PtRe2Se2Te4 (P-6m2); DFT-r2SCAN (remark: doubtful: it includes the strain energy of another functional's geometry); formation energy from the elements 0.11 eV per atom